DFT results

Q: What does optB88-vdW//rev-vdW-DF2 give for breakup of surface-bound N2 into 2 adsorbed N on RuAl(100) terminated by Al (remark: not checked against measurements)?
A: The ΔE_rxn (species adsorbed separately) is -0.60 eV.

Q: What does HSE06 (relaxed in HSE06) + transition-state theory with r²SCAN prefactors give for an O vacancy in amorphous InGaZnO4 of low density (4.75 g/cm³) (168-atom sample no. 5) (remark: a learned potential made the glass; not checked against measurements; corrected for the glass's own relaxation)?
A: The log10 D (cm²/s) at 100 °C, q = +2 is -20.9, the log10 D (cm²/s) at 200 °C, q = +2 is -16.8, the log10 D (cm²/s) at 300 °C, q = +2 is -14.2 and the log10 D (cm²/s) at 400 °C, q = +2 is -12.3.

Q: What does r²SCAN give for an O atom (bonded to 1 In and 3 Zn at 1.98 to 2.13 Å) in amorphous mixed oxide of indium, gallium and zinc in the atomic proportions 2:1:2 (melt-quench model no. 2, without defects) (remark: such values missed their lab check; a learned potential made the glass; the sign means little, as η is near 1)?
A: The NQCC C_Q for ¹⁷O is -2.94 MHz and the quadrupole asymmetry parameter η is 0.97.

Task: estimate the r²SCAN with HSE06 band edges result for titanium at the tantalum position (Ti_Ta) in ferroelectric LiTaO3 (remark: less sure for a partly filled d or f shell; the host's gap is unsure; this method missed its lab check).
Answer: (+3/+2) triple donor level above the valence band 1.01 eV, (+3/+2) triple donor level below the conduction band 4.43 eV, (-1/-2) double acceptor level above the valence band 4.90 eV and (-1/-2) double acceptor level below the conduction band 0.54 eV

Task: estimate the r²SCAN result for gold at the hafnium position (Au_Hf) in monoclinic HfO2 (spin state with total moment 0 μB for defect charge -3 and 1 μB for defect charge -4) (remark: it has rearranged away from the named sites; one charge is never the lowest (negative U); the host also self-traps holes; such energies were too low in their lab check).
Answer: vertical luminescence energy for valence-band hole capture, initial defect charge -4 2.69 eV

Q: What does transition-state theory on ωB97M-V//r²SCAN+rVV10 give for the reaction Ru(CO)3(tmm·H)* + H2 → Ru(CO)2(tmm·H)(H2)* + CO on β-Si3N4(0001) with 6.0 OH and 6.0 NH per nm², carrying the product of O-H* + Ru(tmm)(CO)3 → O-Ru(CO)3(tmm·H)* (1.50 nm² cell, gas at 10 Pa) (remark: not checked against measurements; a lower path may exist; the ligand could probably leave far faster unaided; the slab has a lower form)?
A: The log10(r_net / s⁻¹) per site at 150 °C, competing reactions neglected is -5.2, the log10(r_net / s⁻¹) per site at 250 °C, competing reactions neglected is -3.1, the log10(r_net / s⁻¹) per site at 350 °C, competing reactions neglected is -1.7 and the log10(r_net / s⁻¹) per site at 450 °C, competing reactions neglected is -0.6.

Q: What does binary-encounter-Bethe (BEB) theory on Hartree-Fock orbitals with an ωB97M-V threshold give for gaseous PH2(SH) (name: (sulfanyl)phosphine) (remark: not checked against measurements)?
A: The total electron-impact ionization cross section Q_ion(70 eV) is 8.51 Å², the total electron-impact ionization cross section Q_ion(100 eV) is 7.90 Å², the total electron-impact ionization cross section Q_ion(200 eV) is 5.84 Å², the total electron-impact ionization cross section Q_ion(500 eV) is 3.24 Å² and the total electron-impact ionization cross section Q_ion(1000 eV) is 1.91 Å².

Q: What does r²SCAN give for a freestanding 1.23 nm thick membrane with (111) surface orientation, made of Co1 Si2 [Fm-3m] (atomic layers: 12, termination: Si on Co (both surfaces), as-cut outer layer spacing: 0.77 Å, adsorbate: H (ordered, top surface), coverage: 8.2 atoms/nm²) (remark: this method missed its lab check on elements' work functions)?
A: The average work function of the top and bottom surfaces is 4.70 eV.

Task: estimate the PBEsol result for the vacancy-mediated Ti self-diffusion jump in Si2 Ti1 [Cmcm] (jump distance 3.31 Å, fractional displacement (0, -0.21, 0.5)) (remark: not checked against measurements).
Answer: migration barrier 4.87 eV

Task: estimate the rev-vdW-DF2//r²SCAN+rVV10 result for the reaction PhNMe2 → C8H10N* + H* (by C-H scission; PhNMe2 = N,N-dimethylaniline) on clean (110) facet of Mo (1.12 nm² supercell) (remark: r2SCAN+rVV10 missed its lab check on barriers).
Answer: activation energy from the adsorbed state 0.88 eV and TS energy relative to separated reactants -2.34 eV

Task: estimate the ωB97M-V/C-PCM//B3LYP-D4 result for the HF + SiH3(GeH3) reaction yielding GeH2F(SiH3) + H2 in water (1 M in pure H2O, no dissociation, no explicit solvent waters) (remark: checked against only a few measurements).
Answer: ΔrG(25 °C) -25.4 kJ/mol

Q: What does r²SCAN+rVV10 give for P21/c-phase ZrO2 with 6.25% of the cation sites taken by Al and 3.12% of the anion sites taken by F (σ = 0, single SQS configuration, Zr30Al2O62F2)?
A: The density ρ is 5.688 g/cm3 and the effective polar-mode frequency is 346 cm-1.

Q: What does RPBE on rescaled rev-vdW-DF2 geometries give for one Zn atom replacing one Si atom 2.7 Å under the Si-terminated (011) face of IrSi (b < a < c setting) (remark: the same calculation in rev-vdW-DF2 missed its lab check on pure metals)?
A: The formation energy of substitutional Zn on the Si site (referenced to the elemental solids) is 1.64 eV and the segregation energy ΔE_seg referenced to a like site 4.5 Å beneath the surface (negative values favour this site) is -0.08 eV.

Q: What does LAK give for theta-CuGa2 (r2SCAN-relaxed structure)?
A: The (ρ₀λ)_a, constant mean free path is 9.17 ×10⁻¹⁶ Ω m², the ρ₀λ product along c (constant mean free path approximation) is 14.7 ×10⁻¹⁶ Ω m² and the ρλ (constant λ, from direction-averaged σ) is 10.5 ×10⁻¹⁶ Ω m².

Task: estimate the PBE0-D3(BJ)//ωB97X-D3(BJ) result for gaseous Ni(C2Me2)(CO)3 (name: (2-butyne)tricarbonylnickel) (remark: not checked against measurements; the double hybrid and the other functionals disagree).
Answer: IE_v 7.30 eV and adiabatic ionization energy 6.89 eV

Task: estimate the PBE0-D3(BJ) result for the gas-phase reaction In(OtBu) → In(OH) + Me2C=CH2.
Answer: imaginary frequency of the transition state (absolute value) 1823 cm-1, d(C-H) of the breaking bond in the transition state 1.459 Å, d(O-C) of the breaking bond in the transition state 1.799 Å and forming O-H bond length in the transition state 1.189 Å

Q: What does B2GP-PLYP-D3(BJ)//ωB97X-D3(BJ) give for the gas-phase dissociative ionization e⁻ + InMe2(GeH3) → InMe2 + GeH3⁺ + 2 e⁻ (remark: not checked against measurements)?
A: The thermodynamic threshold energy at 0 K is 10.57 eV.

Q: What does HSE06 + Boltzmann transport with a constant relaxation time give for BaRu4Sb12 [Im-3] (r2SCAN structure) (remark: the same calculation in r2SCAN missed its lab check on Hall coefficients for a constant mean free path; the mean Hall coefficient's sign depends on the scattering that is assumed)?
A: The weak-field ordinary Hall coefficient at 295 K is -6.97 ×10⁻¹⁰ m³/C.

Q: What does RPBE on r²SCAN geometries give for Ru dissolved in N1 V2 [P-31m] (rich limits from the elemental reference phases or the onset of spontaneous vacancy formation, neglecting secondary compound phases) (remark: not checked against measurements)?
A: The V-rich equilibrium activation enthalpy of interstitial diffusion, with its most stable site as the zero of energy is 4.64 eV and the N-rich equilibrium activation enthalpy of interstitial diffusion, with its most stable site as the zero of energy is 5.92 eV.

Task: estimate the transition-state theory on optB88-vdW//r²SCAN+rVV10 result for the reaction WF6 → WF5* + F* at a full inhibitor layer of acetic acid (bound by AcOH + OH* → C2H3O2* + H2O; 3.4 per nm²) on amorphous SiO2 surface bearing 4.1 OH groups per nm² (at a gas pressure of 10 Pa, in a 1.45 nm² simulation cell) (remark: not checked against measurements; one patch of a glass that a learned potential made; other bonds change too; the product can fall back, so it assumes a further step that takes 1 s; the slab has a lower form; with estimated vibrations).
Answer: log10(r_net / s⁻¹) per site at 250 °C, competing reactions neglected -11.8, log10(r_net / s⁻¹) per site at 400 °C, competing reactions neglected -12.3 and log10(r_net / s⁻¹) per site at 550 °C, competing reactions neglected -12.7

Task: estimate the r²SCAN result for an excess Rh atom in non-crystalline Si3N4 (defect charge 0, ensemble average over cells) (remark: not checked against measurements; a learned potential made the glass; the guest binds to a flaw of the glass in some cells; a lower path may be missing).
Answer: Em for migration 10 Å away from the lowest-energy site 3.03 eV

Q: What does RPBE ΔSCF on r²SCAN+rVV10 geometries give for a Cl atom (bonded to 3 W of the surface) of reacted TaCl5 (split into Cl4Ta (on W) and Cl (on W)) on bare W(110) (coverage 0.88 per nm²) (remark: its lab check passed, but had no case like this; other products may be lower)?
A: The Fermi-referenced Cl 2p3/2 XPS binding energy calibrated to a single measured peak is 199.57 eV.

Task: estimate the HSE06 result for a Si dangling bond (backed by three Si, a model of the Pb1 centre) with added F near the interface of Si4O5N2/Si(001) (at a depth of 1.1 Å in the Si from interface 2) (remark: one site in one model; shallow levels aren't counted; a lower structure may be missing).
Answer: charge state stable for all Fermi levels in the Si band gap 0.00 e

Task: estimate the ωB97M-V/SMD//B3LYP-D4 result for the ring opening of SiF2O(SiH2O), a cluster model of strained SiO2, by OH⁻ in aqueous solution at the Si–O bond of SiF2-O (1 M etchant, 3 more waters treated explicitly, associative channel) (remark: this method missed its lab check; no saddle was found, so a constrained structure stands in for it).
Answer: electronic energy of TS1 (Si–O bond formation and H transfer) relative to the separated reactants -19.8 kJ/mol

Q: What does transition-state theory with Eckart tunneling on CCSD(T)//ωB97X-D3(BJ) give for CuCl + CH4 → CuH(CH3)Cl (gas phase, oxidative addition) (remark: the same calculation in ωB97M-V missed its lab check on rates; a large T1 diagnostic; needs a change of spin, so may be far slower; may be far slower at low pressure; a path in another spin may be far faster; its basis overbinds saddles with such heavy atoms, so the barrier is probably too low)?
A: The triplet-channel log₁₀[k∞(100 °C)/(cm³ molecule⁻¹ s⁻¹)] is -58.5, the triplet-channel log₁₀[k∞(200 °C)/(cm³ molecule⁻¹ s⁻¹)] is -48.4, the triplet-channel log₁₀[k∞(300 °C)/(cm³ molecule⁻¹ s⁻¹)] is -41.7 and the triplet-channel log₁₀[k∞(400 °C)/(cm³ molecule⁻¹ s⁻¹)] is -36.9.

Task: estimate the rev-vdW-DF2 result for MoOCl2 on Si-terminated tetragonal MoSi2(112) with 12.1 preadsorbed O atoms per nm² (surface cell area 1.24 nm²) (remark: the surface itself rearranges; the layer rearranges into a higher form than its reference, and a lower one may exist; an adsorbed state may be short-lived; the layer has a lower arrangement that the search missed; may include a further rebuilding of the surface).
Answer: q_Bader(ads) -1.80 e, work function change upon adsorption, ΔΦ -0.06 eV and highest unscaled harmonic adsorbate frequency ω_max 628 cm-1

Q: What does rev-vdW-DF2 with HSE06 band edges give for interstitial silicon (Si_i) in 2H-WSe2 [P6_3/mmc] (chemical potentials referenced to the elemental phases) (remark: a lower state may be missing; not checked against measurements)?
A: The midgap formation energy is 3.74 eV and the preferred defect charge q with the electron chemical potential at mid-gap is 2 e.

Q: What does harmonic transition-state theory on r²SCAN+rVV10//rev-vdW-DF2 give for the reaction cymene* → cyclo[C(CH(CH3)2)CHCHC(CH2)CHCH]* + H* on Ru(0001) (cymene: p-cymene) (remark: the same calculation in rev-vdW-DF2 missed its lab check on barriers)?
A: The log10 of the forward rate constant in s⁻¹ at 200 °C is 11.9, the log10 of the forward rate constant in s⁻¹ at 300 °C is 12.1, the log10 of the forward rate constant in s⁻¹ at 400 °C is 12.3, the log10 of the site-normalized backward rate constant in s⁻¹ at unit coverages, 300 °C is 5.9 and the log10 of the reaction probability per gas-surface collision at 300 °C is 0.0.

Q: What does transition-state theory on HSE06-D3(BJ)//r²SCAN+rVV10 give for the reaction SiH3CH3(g) → SiH2CH3* + H* (dissociative adsorption) at the two atoms of one dimer (bare Si and bare Si) on clean Si(001)-(2×1) with one Sb atom in the nearest equivalent top-layer site not bonded to the reaction site (2.36 nm² surface cell) (remark: r2SCAN+rVV10 missed its lab check on barriers)?
A: The log10 of the reaction rate per free site in s⁻¹ from the gas at 1 Torr and 400 °C is 4.0, the log10 of the reaction rate per free site in s⁻¹ from the gas at 1 Torr and 600 °C is 3.5, the log10 of the reaction rate per free site in s⁻¹ from the gas at 1 Torr and 800 °C is 3.2, the log10 of the reaction rate per free site in s⁻¹ from the gas at 1 Torr and 1000 °C is 3.1, the log10(k/s⁻¹) from the adsorbed state at 400 °C is 10.0 and the log10(k/s⁻¹) from the adsorbed state at 600 °C is 10.4.

Q: What does HSE06 give for a gallium monovacancy (V_Ga) in β-Ga2O3 [C2/m] (charge -1, spin 1, on the Ga site with 4 O at a mean 1.84 Å, about C2h symmetry, nucleus: O with 4 Ga at 1.88 to 2.10 Å, 2.74 Å from the atom with the most spin, mean of 4 alike)?
A: The ¹⁷O hyperfine coupling (Axx + Ayy + Azz)/3 is -2.22 MHz, the anisotropic ¹⁷O hyperfine coupling constant b (A∥ = a + 2b) is -2.38 MHz, the oxygen-17 quadrupole coupling constant (QCC) is -2.28 MHz, the η is 0.40, the spin density integrated over the atom's Voronoi cell is 0.024 electrons and the spin-up minus spin-down s occupation in the atom's PAW sphere is 0.001 electrons.

Task: estimate the rev-vdW-DF2 result for a bilayer of PtSSe (S-Pt-Se from the bottom) on H-MoTe2 in AbA CbA stacking (stacking sequence read from the bottom up, capital letters denote anions, lattice-matched by strain) (remark: not checked against measurements).
Answer: Δφ (electrostatic potential in vacuum, above minus below) 206.7 mV, interlayer shear mode frequency in the rigid-layer approximation 19.4 cm-1 and interlayer breathing mode frequency in the rigid-layer approximation 23.6 cm-1

Q: What does r²SCAN give for ruthenium at the zinc position (Ru_Zn) in wurtzite ZnO [P6_3mc] (most stable configuration of each charge state) (remark: not checked against measurements)?
A: The lowest principal value of the force dipole tensor at defect charge q = +2, Fermi level at the top of the valence band (positive when it dilates the crystal) is 6.6 eV, the middle eigenvalue of the elastic dipole tensor, charge state +2, EF at the valence band maximum (positive for lattice expansion) is 11.7 eV and the largest eigenvalue of the defect force-dipole tensor at charge +2, with the Fermi level at the valence band edge (positive when the defect expands the lattice) is 11.7 eV.